Calculated properties

1. acetylacetone (enol) adsorbed on bare Si(111), with adatoms and rest atoms (2×2), non-dissociative adsorption, θ = 0.65 nm⁻²: r²SCAN+rVV10 (remark: at best metastable, as a reacted form is lower in r2SCAN+rVV10) vacuum level shift on adsorption -0.28 eV